DFT results

| compound | space group | functional | bulk modulus K [GPa] |
|---|---|---|---|
| TaP2O7 | P21, monoclinic | r2SCAN | 66 |
| Ta3SiN4 | Pm-3m, cubic | r2SCAN | 295 |